Relaxed structures from a DFT study of these cases:
- a Si dangling bond (backed by three Si, a centre of the Pb family) with added F near the interface of HfO2/SiO2 on Si(110)
- a Si dangling bond (backed by three Si, a centre of the Pb family) near the interface of HfO2/SiO2 on Si(110)

They can include metastable forms and reference structures, such as a clean host or a free molecule. Learned potentials proposed many of the starting structures, and made any amorphous part.

A periodic cell (FH4Hf34O130Si122, charge +1), relaxed in r2SCAN:
291
Lattice="10.8885 0 0 0 11.549 0 -0.6497 0.8591 35.8661" pbc="T T T"
Si 2.405 5.843 0.137
Si 8.029 5.989 0.237
Si 6.716 7.964 0.224
Si 2.553 9.861 0.219
Si 6.764 3.953 0.316
Si 1.186 7.906 0.293
Si 7.91 10.025 0.312
Si 2.591 2.128 0.442
Si 1.231 0.221 0.525
Si 6.5 0.368 0.502
Si 8.108 2.039 0.49
Si 1.108 3.935 0.509
Si 3.927 5.957 2.052
Si 5.314 7.895 2.148
Si 5.363 4.063 2.246
Si 9.341 5.97 2.241
Si 3.896 9.792 2.193
Si 9.33 9.842 2.246
Si 10.731 7.902 2.259
Si 5.189 0.197 2.386
Si 10.771 0.155 2.416
Si 9.438 2.088 2.394
Si 3.94 2.179 2.35
Si 10.701 4.041 2.42
Si 2.591 5.972 4.083
Si 6.622 7.883 4.128
Si 6.644 0.182 4.234
Si 2.553 2.148 4.24
Si 7.993 2.114 4.238
Si 6.663 4.072 4.203
Si 8.02 5.983 4.183
Si 1.187 7.886 4.189
Si 2.577 9.777 4.162
Si 8.001 9.792 4.192
Si 1.26 0.179 4.264
Si 1.208 4.082 4.285
Si 5.279 0.187 6.142
Si 10.761 0.188 6.125
Si 3.938 2.142 6.139
Si 5.289 4.06 6.111
Si 3.896 5.973 6.071
Si 9.358 5.99 6.125
Si 5.284 7.86 6.061
Si 10.737 7.889 6.131
Si 3.946 9.798 6.095
Si 9.357 9.812 6.13
Si 9.368 2.141 6.164
Si 10.723 4.064 6.201
Si 7.983 5.967 8.034
Si 6.591 7.879 8.006
Si 2.62 9.797 8.041
Si 1.303 11.74 8.012
Si 6.615 0.206 8.075
Si 2.597 2.137 8.065
Si 7.996 2.146 8.12
Si 1.192 4.049 8.142
Si 6.614 4.064 8.053
Si 2.565 5.959 8.056
Si 1.215 7.913 8.053
Si 7.964 9.772 8.076
F 9.465 0.23 8.285
Si 10.564 11.688 9.69
Si 9.388 5.998 9.918
Si 5.244 7.874 9.943
Si 3.882 2.149 10.038
Si 5.294 4.036 10.004
Si 3.89 5.944 10.031
Si -0.132 7.873 9.982
Si 9.323 9.731 10.046
Si 3.902 9.829 10.035
Si 5.256 11.753 9.986
Si 9.368 2.213 10.108
Si -0.148 4.083 10.113
Si 1.01 11.754 11.671
Si 2.318 2.141 11.829
Si 6.819 4.056 11.813
Si 8.084 6.003 11.828
Si 6.67 7.884 11.787
Si 1.227 7.876 11.896
Si 2.476 9.861 11.943
Si 6.651 11.778 11.878
Si 8.075 2.078 12.044
Si 2.547 5.942 12.007
Si 8.016 9.805 11.998
Si 1.031 4.094 12.169
Si 5.334 4.093 13.537
Si 5.12 0.441 13.622
Si 3.773 2.35 13.595
Si 5.361 7.998 13.691
Si -0.146 11.735 13.693
Si 4.028 6.026 13.838
Si 9.27 6.007 13.835
Si -0.077 7.787 13.816
Si 4.045 9.94 13.757
Si 9.481 9.699 13.886
Si 9.194 1.915 14.15
Si 10.445 3.999 14.183
O 1.224 0.359 14.648
H 5.756 0.768 14.905
H 8.271 6.212 14.922
O 6.357 8.37 14.93
O 3.242 2.778 15.124
O 5.587 3.952 15.198
O 0.85 7.798 15.202
O 3.463 5.465 15.305
O 8.76 9.331 15.328
O 8.213 1.503 15.424
O 3.852 9.673 15.377
O 0.265 4.249 15.67
Si 4.065 4.019 15.863
Si 7.261 9.244 15.948
O 6.83 10.808 16.075
Si 1.251 11.562 16.221
O 0.44 10.166 16.335
Si 7.593 0.589 16.645
Si 0.917 8.639 16.58
Si 3.439 9.926 16.91
O 2.707 11.374 16.883
O 0.494 1.157 17.009
Si -0.126 4.519 17.213
O 2.405 8.704 17.214
O 9.406 5.404 17.349
O 4.019 3.904 17.442
O 7.144 8.501 17.353
O 6.502 1.41 17.537
O 8.773 11.642 17.636
O -0.078 8.059 17.68
O 10.415 3.178 18.036
O 1.068 5.277 17.999
O 4.522 9.952 18.106
Si 0.47 1.934 18.407
O 7.045 5.898 18.625
Si 8.634 5.77 18.705
O 1.929 2.315 19.011
Si 6.497 1.809 19.122
O 8.975 7.344 19.163
Hf 6.84 7.943 19.201
Si 10.469 8.023 19.242
O 7.296 3.175 19.332
Hf 3.64 3.725 19.376
Hf 9.109 11.144 19.508
O -0.122 1.018 19.639
Si 1.253 5.57 19.61
O 4.763 7.92 19.66
Si 4.222 9.498 19.664
O 4.99 2.064 19.76
O 2.839 5.599 19.848
O 7.708 9.632 19.88
O 7.25 0.621 19.979
O 0.591 7.012 19.984
O 10.373 9.463 19.972
O 8.991 4.994 20.081
O 2.726 9.822 20.126
O 0.576 4.389 20.472
O 5.02 4.788 20.502
Hf 6.995 4.556 20.727
O 5.229 10.131 20.754
O 6.701 6.728 21.006
Hf 1.607 1.465 21.079
O 2.987 2.968 21.149
Hf 4.482 6.649 21.423
O 9.028 11.303 21.539
Hf 6.909 10.773 21.624
O 3.175 12.039 21.796
Hf 10.094 4.671 21.924
Hf 4.585 2.115 21.998
O 3.082 7.975 22.012
O 0.719 11.208 21.99
O 6.389 3.065 22.054
O 9.546 7.448 22.081
Hf 2.486 10.004 22.146
Hf 9.994 9.439 22.235
O 8.073 5.033 22.527
O 7.797 9.213 22.596
O 5.654 12.018 22.63
O 9.444 2.882 22.677
O 1.012 2.173 22.827
O 3.398 5.582 22.795
Hf 7.736 7.131 22.814
O 0.944 8.789 22.95
O 0.519 5.553 22.994
O 5.604 7.411 23.097
Hf 10.135 0.89 23.234
Hf 1.779 6.986 23.458
O 3.754 2.902 23.729
Hf 7.578 2.921 23.746
O 3.785 10.025 23.758
O 8.229 0.985 23.887
O 9.79 10.499 23.893
O 5.982 4.694 24.439
Hf 4.015 4.847 24.538
Hf 4.882 8.499 24.623
O 6.292 10.132 24.618
Hf 4.973 11.684 24.582
Hf 1.906 2.305 24.745
O 6.046 1.888 24.788
O 8.34 6.745 24.75
O 3.335 7.128 24.831
O 0.184 1.157 25.01
O 3.131 0.775 25.255
O 2.078 4.288 25.271
O 0.686 6.82 25.358
Hf 8.28 10.545 25.409
O 7.963 3.529 25.642
Hf 7.155 5.455 26.011
O 5.866 7.09 25.995
O 9.729 9.233 26.006
Hf 9.8 7.352 26.12
O 8.867 12.039 26.486
O 3.891 5.423 26.648
O 4.517 9.245 26.601
O 5.28 11.814 26.637
Hf 6.451 2.351 26.735
Hf 1.746 5.687 26.807
O 1.598 2.053 26.882
Hf -0.108 12.071 27.047
O 7.376 9.82 27.065
O 4.401 2.572 27.17
O 8.58 6.15 27.33
Hf 3.258 0.8 27.407
O 6.231 4.285 27.396
O 1.741 10.845 27.373
Hf 4.466 7.344 27.462
O 0.139 4.666 27.561
O 2.454 7.557 27.604
Hf 5.739 10.207 27.923
O -0.112 7.41 27.981
Hf 1.125 9.047 28.254
Hf 4.395 4.182 28.409
O 6.801 1.672 28.527
O -0.427 1.751 28.49
O 2.456 4.565 28.474
O -0.508 10.448 28.457
Hf 1.038 3.046 28.693
O 5.367 8.503 28.942
Hf 9.774 5.674 28.971
O 4.903 6.059 29.028
O 4.301 11.44 29.012
O 2.641 1.841 29.255
O 8.023 11.303 29.627
O 8.254 4.63 29.73
Si 9.483 10.628 29.803
Si 7.305 1.17 29.964
O 0.193 4.337 30.127
O 1.735 8.979 30.07
O 4.693 3.295 30.299
O 9.15 9.158 30.283
Hf 4.11 1.143 30.582
O 8.348 2.194 30.627
O 9.76 6.744 30.644
Hf 5.358 7.21 30.635
O 6.034 0.915 30.923
O -0.493 11.448 30.852
Si 8.174 3.745 31.07
O 7.225 7.498 31.064
Si 8.781 7.891 31.187
O 3.994 8.399 31.37
Si 2.398 8.479 31.476
O 0.425 2.293 31.616
Si 0.054 3.88 31.692
Si 5.194 4.042 31.698
O 4.816 5.586 31.712
O 6.79 3.899 31.884
O 1.806 7.02 31.868
Si -0.231 0.875 32.094
O 9.395 4.075 32.113
O 3.28 11.76 32.1
O 1.11 4.637 32.656
O 9.021 8.356 32.724
O 1.989 9.481 32.669
O 4.423 3.081 32.79
O 9.273 1.099 32.899
Si 1.302 6.182 33.141
Si 2.27 11.009 33.111
O 0.843 11.758 33.09
O -0.157 6.629 33.651
Si 9.597 7.686 34.05
Si 4.354 3.042 34.414
O 2.291 6.398 34.438
Si 8.966 1.151 34.47
O 2.755 10.944 34.675
O 8.434 6.884 34.846
O 8.138 2.488 34.892
O 2.811 3.057 34.902
O 5.116 4.392 34.925
H 5.154 8.796 34.907
O 8.194 11.328 34.886
O 5.032 1.676 34.986
O -0.633 8.836 34.986
O -0.503 1.275 35.197
H -0.496 4.609 35.246

A periodic cell (FH4Hf34O130Si122, charge +1), relaxed in HSE06:
291
Lattice="10.8885 0 0 0 11.549 0 -0.6497 0.8591 35.8661" pbc="T T T"
Si 2.386 5.848 0.162
Si 2.547 9.859 0.234
Si 8.017 6 0.279
Si 1.175 7.91 0.31
Si 6.706 7.972 0.255
Si 7.891 10.039 0.331
Si 6.762 3.961 0.356
Si 6.493 0.384 0.524
Si 8.104 2.046 0.52
Si 2.578 2.136 0.465
Si 1.097 3.937 0.533
Si 1.234 0.217 0.56
Si 3.912 5.953 2.067
Si 5.286 7.893 2.164
Si 3.884 9.795 2.213
Si 5.344 4.064 2.272
Si 9.347 5.991 2.262
Si 10.726 7.925 2.273
Si 9.329 9.858 2.258
Si 5.17 0.205 2.399
Si 9.441 2.096 2.42
Si 3.918 2.174 2.38
Si 10.69 4.058 2.442
Si 10.774 0.173 2.458
Si 2.59 5.989 4.099
Si 6.59 7.875 4.134
Si 6.629 0.184 4.236
Si 6.693 4.09 4.192
Si 8.023 6.008 4.187
Si 1.183 7.888 4.199
Si 2.564 9.785 4.185
Si 7.949 9.784 4.166
Si 1.253 0.175 4.316
Si 7.986 2.116 4.254
Si 2.53 2.168 4.275
Si 1.204 4.097 4.296
Si 4.029 2.212 6.083
Si 5.351 4.135 6.101
Si 3.913 6.003 6.074
Si 9.352 5.967 6.131
Si 5.278 7.908 6.085
Si 10.731 7.867 6.132
Si 9.279 9.732 6.102
Si 3.921 9.825 6.111
Si 10.608 11.659 6.076
Si 5.28 0.208 6.153
Si 9.357 2.119 6.185
Si 10.731 4.054 6.208
Si 7.997 5.992 8.043
Si 6.59 7.881 8.027
Si 0.886 11.273 8.021
Si 6.632 0.203 8.063
F 1.868 1.168 8.059
Si 7.991 2.131 8.104
Si 2.891 2.581 8.078
Si 6.65 4.068 8.063
Si 1.198 4.163 8.143
Si 2.607 6.009 8.064
Si 1.193 7.861 8.062
Si 2.594 9.712 8.064
Si 7.951 9.791 8.062
Si 9.409 5.977 9.913
Si 10.583 11.645 9.948
Si 9.393 2.114 10.004
Si 5.374 4.1 10.042
Si 3.915 5.957 10.046
Si -0.147 7.895 9.986
Si 5.241 7.905 9.956
Si 9.268 9.738 10.016
Si 3.892 9.842 10.046
Si 5.265 11.765 9.965
Si 3.985 2.217 10.096
Si -0.154 4.059 10.086
Si 1.126 11.727 11.747
Si 2.356 2.182 11.835
Si 6.891 4.04 11.843
Si 8.104 6.013 11.82
Si 6.672 7.859 11.798
Si 6.656 11.768 11.848
Si 1.237 7.867 11.886
Si 8.109 2.051 11.98
Si 2.542 5.944 11.996
Si 2.514 9.841 11.985
Si 7.983 9.799 11.978
Si 1.023 4.08 12.142
Si 5.364 4.101 13.531
Si 5.145 0.437 13.601
Si 3.828 2.34 13.586
Si 5.367 7.997 13.699
Si -0.133 11.717 13.701
Si 4.062 6.002 13.815
Si 9.287 6.006 13.821
Si -0.075 7.787 13.8
Si 9.484 9.688 13.849
Si 4.099 9.922 13.757
Si 9.217 1.895 14.118
Si 10.43 3.992 14.16
O 1.232 11.868 14.657
H 5.883 0.707 14.835
H 8.285 6.216 14.901
O 6.367 8.339 14.946
O 3.274 2.778 15.101
O 5.614 3.943 15.191
O 0.845 7.806 15.185
O 3.491 5.459 15.286
O 8.75 9.336 15.282
O 8.239 1.475 15.391
O 3.865 9.707 15.376
O 0.235 4.223 15.654
Si 4.091 4.016 15.845
Si 7.27 9.237 15.94
O 6.846 10.8 16.087
Si 1.254 11.54 16.232
O 0.434 10.153 16.35
Si 7.619 0.583 16.631
Si 0.922 8.627 16.569
Si 3.442 9.915 16.904
O 2.698 11.355 16.911
O 0.506 1.15 17.001
Si -0.146 4.495 17.197
O 2.415 8.686 17.183
O 9.385 5.373 17.342
O 4.031 3.897 17.423
O 7.175 8.502 17.35
O 6.54 1.418 17.523
O 8.794 11.642 17.626
O -0.058 8.039 17.674
O 10.412 3.155 18.025
O 1.04 5.258 17.984
O 4.52 9.93 18.103
Si 0.478 1.924 18.398
O 7.046 5.895 18.63
Si 8.633 5.756 18.701
O 1.931 2.309 19.003
Si 6.52 1.807 19.109
O 8.983 7.33 19.146
Hf 6.853 7.94 19.19
Si 10.478 8.005 19.231
O 7.305 3.174 19.334
Hf 3.652 3.716 19.354
Hf 9.121 11.133 19.494
O -0.106 1.005 19.628
Si 1.241 5.543 19.59
O 5.013 2.059 19.747
O 4.776 7.917 19.665
Si 4.232 9.492 19.663
O 2.826 5.567 19.812
O 7.722 9.626 19.879
O 7.27 0.617 19.962
O 0.589 6.988 19.973
O 10.378 9.443 19.961
O 8.989 4.99 20.079
O 2.743 9.814 20.136
O 0.566 4.375 20.465
O 5.017 4.791 20.5
Hf 6.992 4.555 20.723
O 5.249 10.131 20.735
O 6.704 6.729 21.006
Hf 1.614 1.454 21.069
O 3.001 2.946 21.124
Hf 4.493 6.652 21.426
O 9.04 11.292 21.526
Hf 6.923 10.771 21.609
O 3.176 12.033 21.802
Hf 10.094 4.664 21.922
Hf 4.592 2.105 21.983
O 3.095 7.973 22.024
O 0.724 11.2 21.984
O 6.391 3.066 22.058
O 9.548 7.457 22.095
Hf 2.49 9.999 22.15
Hf 9.999 9.439 22.234
O 8.076 5.036 22.512
O 7.798 9.215 22.595
O 5.66 12.011 22.628
O 9.447 2.887 22.702
O 1.014 2.16 22.814
O 3.401 5.582 22.788
Hf 7.741 7.128 22.811
O 0.952 8.785 22.945
O 0.519 5.554 22.981
O 5.611 7.397 23.099
Hf 10.139 0.885 23.239
Hf 1.782 6.978 23.451
O 3.759 2.898 23.715
Hf 7.574 2.905 23.753
O 3.786 10.018 23.765
O 8.229 0.977 23.873
O 9.797 10.499 23.892
O 5.98 4.682 24.451
Hf 4.015 4.846 24.529
Hf 4.883 8.488 24.623
O 6.283 10.122 24.629
Hf 4.967 11.675 24.577
Hf 1.911 2.302 24.731
O 8.335 6.716 24.75
O 6.053 1.868 24.806
O 3.338 7.106 24.83
O 0.198 1.16 25.006
O 3.13 0.782 25.251
O 2.093 4.282 25.265
O 0.693 6.804 25.358
Hf 8.277 10.532 25.411
O 7.95 3.516 25.648
Hf 7.149 5.442 26.013
O 5.865 7.083 25.999
O 9.686 9.194 25.99
Hf 9.8 7.322 26.115
O 8.901 12.019 26.467
O 4.506 9.225 26.593
O 5.243 11.802 26.635
Hf 6.446 2.343 26.747
O 3.898 5.412 26.654
Hf 1.758 5.68 26.802
O 1.604 2.055 26.88
Hf -0.094 12.075 27.046
O 7.361 9.863 27.084
O 4.413 2.561 27.21
O 8.587 6.133 27.326
Hf 3.249 0.803 27.406
O 6.235 4.272 27.411
O 1.736 10.837 27.37
Hf 4.459 7.336 27.461
O 0.147 4.68 27.571
O 2.447 7.544 27.605
Hf 5.709 10.208 27.913
O -0.125 7.42 27.981
Hf 1.122 9.042 28.266
Hf 4.401 4.189 28.422
O 6.836 1.612 28.511
O -0.418 1.761 28.48
O 2.462 4.561 28.472
O -0.488 10.462 28.486
Hf 1.041 3.053 28.69
O 5.335 8.507 28.939
Hf 9.772 5.679 28.977
O 4.906 6.065 29.033
O 4.284 11.436 29.011
O 2.634 1.838 29.261
O 8.257 4.63 29.734
O 8.065 11.297 29.695
Si 9.532 10.652 29.85
Si 7.318 1.156 29.969
O 0.193 4.338 30.134
O 1.752 8.966 30.073
O 4.682 3.297 30.324
O 9.252 9.184 30.363
Hf 4.106 1.141 30.578
O 8.334 2.2 30.637
O 9.732 6.745 30.647
Hf 5.361 7.232 30.633
O 6.029 0.91 30.902
O -0.442 11.49 30.882
O 7.224 7.578 31.03
Si 8.172 3.75 31.073
Si 8.787 7.91 31.205
O 3.993 8.397 31.393
Si 2.401 8.497 31.491
O 0.433 2.322 31.662
Si 0.049 3.902 31.702
Si 5.196 4.055 31.713
O 4.839 5.601 31.709
O 6.79 3.907 31.887
O 1.79 7.056 31.914
Si -0.209 0.903 32.136
O 9.39 4.087 32.113
O 3.295 11.791 32.127
O 1.098 4.669 32.664
O 1.995 9.524 32.66
O 4.429 3.124 32.827
O 8.988 8.32 32.761
O 9.292 1.11 32.939
Si 2.286 11.036 33.131
O 0.868 11.799 33.134
Si 1.291 6.202 33.172
O -0.165 6.63 33.701
Si 9.578 7.677 34.087
Si 4.356 3.073 34.446
Si 8.953 1.147 34.502
O 2.279 6.405 34.47
O 2.757 10.936 34.699
O 8.142 2.49 34.931
O 2.818 3.08 34.943
O 8.422 6.881 34.892
H 5.159 8.804 34.929
O 8.153 11.333 34.891
O 5.032 1.706 35.013
O 5.116 4.417 34.966
O 10.239 8.833 35.014
O -0.538 1.232 35.269
H -0.513 4.611 35.278

A periodic cell (FH4Hf34O130Si122, net moment 1 μB), relaxed in HSE06:
291
Lattice="10.8885 0 0 0 11.549 0 -0.6497 0.8591 35.8661" pbc="T T T"
Si 2.391 5.848 0.176
Si 2.548 9.861 0.244
Si 8.02 5.998 0.29
Si 1.18 7.909 0.318
Si 6.709 7.971 0.264
Si 7.899 10.038 0.338
Si 6.761 3.959 0.36
Si 6.497 0.381 0.527
Si 8.106 2.046 0.525
Si 2.586 2.137 0.47
Si 1.102 3.937 0.542
Si 1.236 0.221 0.562
Si 3.913 5.951 2.078
Si 5.284 7.894 2.169
Si 3.884 9.797 2.221
Si 5.349 4.064 2.275
Si 9.355 5.991 2.266
Si 10.731 7.925 2.277
Si 9.33 9.855 2.262
Si 5.172 0.208 2.401
Si 9.443 2.096 2.424
Si 3.919 2.177 2.385
Si 10.774 0.171 2.457
Si 10.696 4.056 2.452
Si 2.589 5.986 4.111
Si 6.588 7.875 4.137
Si 6.636 0.186 4.233
Si 6.699 4.098 4.196
Si 8.027 6.015 4.187
Si 1.183 7.885 4.206
Si 2.562 9.785 4.193
Si 7.944 9.784 4.164
Si 1.245 0.172 4.32
Si 7.987 2.122 4.256
Si 2.534 2.156 4.282
Si 1.205 4.09 4.312
Si 5.282 0.199 6.144
Si 4.026 2.185 6.084
Si 5.338 4.107 6.1
Si 3.908 5.981 6.089
Si 9.351 5.968 6.133
Si 5.27 7.891 6.087
Si 10.726 7.874 6.139
Si 9.271 9.73 6.101
Si 3.928 9.817 6.115
Si 10.602 11.647 6.085
Si 9.359 2.111 6.185
Si 10.721 4.054 6.222
F 1.769 1.298 7.995
Si 7.987 5.977 8.044
Si 6.587 7.871 8.029
Si 0.944 11.385 8.015
Si 6.627 0.199 8.063
Si 7.991 2.126 8.105
Si 3.035 2.795 8.083
Si 6.633 4.052 8.064
Si 1.185 4.183 8.147
Si 2.584 6.022 8.065
Si 1.203 7.911 8.056
Si 2.595 9.77 8.063
Si 7.944 9.785 8.062
Si 9.404 5.984 9.913
Si 10.595 11.65 9.934
Si 9.395 2.111 10.005
Si 5.356 4.064 10.042
Si 3.909 5.929 10.03
Si -0.148 7.902 9.974
Si 5.232 7.884 9.959
Si 9.275 9.747 10.009
Si 3.9 9.831 10.038
Si 5.267 11.753 9.975
Si 3.975 2.18 10.101
Si -0.168 4.064 10.077
Si 1.123 11.725 11.745
Si 2.363 2.172 11.844
Si 6.895 4.045 11.84
Si 8.105 6.019 11.822
Si 6.672 7.862 11.799
Si 1.24 7.864 11.875
Si 6.666 11.769 11.851
Si 8.111 2.057 11.981
Si 2.544 5.938 11.986
Si 2.513 9.839 11.971
Si 7.986 9.801 11.97
Si 1.026 4.072 12.128
Si 5.376 4.101 13.534
Si 5.148 0.437 13.596
Si 3.831 2.343 13.593
Si 5.36 7.997 13.694
Si 4.092 9.925 13.742
Si -0.133 11.706 13.697
Si 4.06 5.997 13.806
Si 9.297 6.004 13.817
Si -0.069 7.786 13.79
Si 9.481 9.68 13.836
Si 9.225 1.893 14.109
Si 10.441 3.988 14.149
O 1.229 11.844 14.669
H 5.871 0.684 14.844
H 8.305 6.215 14.908
O 6.343 8.337 14.964
O 3.287 2.774 15.121
O 5.623 3.953 15.202
O 0.847 7.817 15.185
O 3.493 5.463 15.29
O 8.745 9.332 15.276
O 8.247 1.474 15.395
O 3.845 9.724 15.369
O 0.242 4.22 15.657
Si 4.099 4.023 15.842
Si 7.268 9.232 15.932
O 6.848 10.793 16.108
Si 1.247 11.534 16.241
O 0.423 10.152 16.393
Si 7.62 0.585 16.624
Si 0.923 8.626 16.571
Si 3.439 9.917 16.897
O 2.687 11.353 16.935
O 0.503 1.153 17.005
Si -0.137 4.494 17.192
O 2.417 8.683 17.189
O 4.039 3.912 17.43
O 9.396 5.375 17.351
O 7.185 8.498 17.351
O 6.542 1.419 17.525
O 8.791 11.65 17.635
O -0.047 8.019 17.68
O 10.416 3.162 18.036
O 1.049 5.251 17.993
O 4.521 9.926 18.098
Si 0.478 1.926 18.397
O 7.053 5.888 18.64
Si 8.641 5.753 18.705
O 1.933 2.309 19.007
Si 6.523 1.805 19.106
O 8.985 7.329 19.154
Hf 6.858 7.939 19.179
Si 10.483 8.001 19.233
O 7.31 3.17 19.342
Hf 3.653 3.715 19.345
Hf 9.125 11.133 19.489
O -0.103 1.009 19.634
Si 1.244 5.541 19.596
O 5.016 2.059 19.748
O 4.778 7.914 19.665
Si 4.231 9.489 19.654
O 2.829 5.569 19.826
O 7.723 9.625 19.882
O 7.271 0.616 19.966
O 0.586 6.982 19.985
O 10.38 9.439 19.963
O 8.994 4.989 20.087
O 2.743 9.806 20.134
O 0.572 4.371 20.476
O 5.018 4.786 20.5
Hf 6.994 4.555 20.722
O 5.245 10.131 20.73
O 6.7 6.725 21.01
Hf 1.615 1.458 21.066
O 3.002 2.946 21.127
Hf 4.49 6.646 21.416
O 9.041 11.29 21.528
Hf 6.921 10.767 21.6
O 3.177 12.031 21.797
Hf 10.095 4.662 21.924
Hf 4.594 2.103 21.975
O 3.094 7.97 22.024
O 0.725 11.2 21.985
O 6.391 3.065 22.061
O 9.545 7.455 22.1
Hf 2.489 9.998 22.143
Hf 9.995 9.437 22.232
O 8.076 5.032 22.517
O 7.795 9.215 22.598
O 5.66 12.008 22.626
O 9.446 2.884 22.702
O 1.013 2.159 22.815
O 3.399 5.581 22.789
Hf 7.736 7.126 22.809
O 0.95 8.784 22.941
O 0.517 5.554 22.986
O 5.607 7.396 23.101
Hf 10.139 0.881 23.234
Hf 1.782 6.979 23.448
O 3.758 2.894 23.715
Hf 7.575 2.902 23.751
O 3.784 10.018 23.762
O 8.231 0.975 23.877
O 9.799 10.497 23.892
O 5.976 4.681 24.453
Hf 4.012 4.84 24.527
Hf 4.878 8.488 24.619
O 6.278 10.122 24.63
Hf 4.964 11.674 24.574
Hf 1.91 2.299 24.73
O 8.331 6.712 24.75
O 6.053 1.866 24.804
O 3.333 7.109 24.831
O 0.197 1.157 25.004
O 3.128 0.779 25.251
O 2.09 4.278 25.263
O 0.691 6.802 25.358
Hf 8.274 10.532 25.406
O 7.947 3.516 25.648
Hf 7.145 5.442 26.012
O 5.862 7.084 25.998
O 9.677 9.189 25.985
Hf 9.797 7.318 26.114
O 8.902 12.016 26.465
O 4.501 9.225 26.591
O 5.24 11.802 26.633
Hf 6.44 2.343 26.745
O 3.895 5.411 26.651
Hf 1.755 5.676 26.8
O 1.602 2.054 26.88
Hf -0.095 12.074 27.045
O 7.358 9.865 27.08
O 4.409 2.562 27.208
O 8.583 6.13 27.324
Hf 3.248 0.802 27.407
O 6.231 4.271 27.411
O 1.734 10.836 27.37
Hf 4.455 7.336 27.458
O 0.146 4.679 27.57
O 2.442 7.541 27.604
Hf 5.706 10.208 27.912
O -0.13 7.421 27.979
Hf 1.117 9.04 28.268
Hf 4.399 4.188 28.425
O 6.835 1.612 28.506
O -0.423 1.764 28.475
O 2.46 4.557 28.47
O -0.492 10.461 28.483
Hf 1.038 3.051 28.696
O 5.335 8.505 28.934
Hf 9.769 5.678 28.979
O 4.902 6.066 29.029
O 4.283 11.437 29.01
O 2.631 1.835 29.261
O 8.255 4.626 29.73
O 8.059 11.294 29.686
Si 9.528 10.651 29.848
Si 7.316 1.154 29.965
O 0.191 4.342 30.132
O 1.746 8.96 30.072
O 4.68 3.296 30.321
O 9.251 9.185 30.362
Hf 4.103 1.141 30.584
O 8.332 2.198 30.63
O 9.725 6.748 30.642
Hf 5.358 7.229 30.634
O 6.027 0.908 30.897
O -0.45 11.497 30.873
O 7.221 7.581 31.023
Si 8.17 3.747 31.071
Si 8.784 7.913 31.21
O 3.988 8.395 31.383
Si 2.396 8.491 31.493
O 0.429 2.322 31.647
Si 0.05 3.903 31.703
Si 5.192 4.05 31.717
O 4.839 5.598 31.703
O 6.788 3.904 31.88
O 1.789 7.05 31.912
Si -0.214 0.905 32.135
O 9.388 4.087 32.108
O 3.296 11.782 32.122
O 1.101 4.667 32.658
O 1.993 9.522 32.656
O 4.428 3.115 32.822
O 8.983 8.323 32.761
O 9.29 1.112 32.937
Si 2.286 11.033 33.136
O 0.87 11.797 33.117
Si 1.286 6.201 33.178
O -0.181 6.622 33.675
Si 9.576 7.675 34.091
Si 8.96 1.149 34.508
Si 4.361 3.069 34.45
O 2.27 6.411 34.47
O 2.754 10.936 34.697
O 8.148 2.491 34.932
O 2.821 3.078 34.938
O 8.417 6.884 34.888
H 5.171 8.801 34.93
O 8.164 11.333 34.893
O 5.041 1.701 35.005
O 5.127 4.415 34.951
O -0.634 8.828 35.003
O -0.518 1.238 35.248
H -0.5 4.618 35.279
